| formula | symmetry | case | theory | result |
|---|---|---|---|---|
| trigonal Hg1 Pb2 S3 | P-3m1, trigonal | temperature: 600 | PET-MAD, anharmonic (SCPH), on a structure that the potential relaxed and DFT didn't | lowest static frequency in the superlattice at 600 K by SCPH in a learned potential -40 cm⁻¹; static frequency of the softest mode that doubles the cell at 600 K by SCPH in a learned potential -40 cm⁻¹; static frequency of the lowest optical mode at Γ at 600 K by SCPH in a learned potential 36 cm⁻¹; anharmonicity σ, with zero-point motion, at 600 K by SCPH in a learned potential 0.59; volume at 600 K by SCPH in a learned potential 25.71 Å³ per atom; anharmonicity σ, without zero-point motion, at 600 K by SCPH in a learned potential 0.59 |
| tetragonal As1 Cu1 Hg2 I2 | I-42d, tetragonal | temperature: 600 | PET-MAD, anharmonic (SCPH), on a structure that the potential relaxed and DFT didn't | lowest static frequency in the superlattice at 600 K by SCPH in a learned potential -6 cm⁻¹; static frequency of the softest mode that doubles the cell at 600 K by SCPH in a learned potential -6 cm⁻¹; static frequency of the lowest optical mode at Γ at 600 K by SCPH in a learned potential 15 cm⁻¹; static frequency of the lowest optical mode at Γ, if it's polar, at 600 K by SCPH in a learned potential 15 cm⁻¹; anharmonicity σ, with zero-point motion, at 600 K by SCPH in a learned potential 0.48; volume at 600 K by SCPH in a learned potential 32.87 Å³ per atom |